Calculated properties

- Pr2ScNbO7 (Imma): r²SCAN volume 14 Å³ per atom
- Mn4SnSe8 (F-43m): r²SCAN volume 24 Å³ per atom
- Y3GaO6 (Cmc21), N_O center: the study of a defect (r2SCAN, against HSE06's band edges) defect's formation energy in mid-gap, under the growth that favours it 1.95 eV
- Rb2LiAlAs2 (Ibam): G0W0@r2SCAN theoretical band gap by G0W0 2.57 eV
- Hf2TaBi (P4/nmm): r²SCAN net moment 0.0 μB per atom
- KCu2PS4 (Pbcm), no spin: r²SCAN energy of formation -0.6 eV per atom
- CuV4O10 (C2/m): r²SCAN density 3.94 g/cm³, energy above competing phases 7 meV/atom, cohesive energy 5.73 eV/atom, states at Fermi level 0.18 per eV per atom
- Zr15Ag2Hg2Sb (P42/m): r2SCAN+rVV10 shear modulus 60 GPa, Young's modulus 154 GPa
- CaScAlSiO6 (P21/c): r2SCAN+U, at the ground state's structure estimated depth of Ce³⁺'s 5d level below the conduction band 0.96 eV
- Ba2TaP3 (Cmcm): HSE06 theoretical band gap 0.3 eV
- AlGeS3 (R-3): optB86b-vdW volume 20 Å³ per atom
- cubic SrCoO3: r²SCAN density 5.92 g/cm³, energy above competing phases 94 meV/atom, cohesive energy 4.95 eV/atom, states at Fermi level 0.54 per eV per atom [experiment: density 5.605 g/cm³ (perovskite, from unit-cell volume)]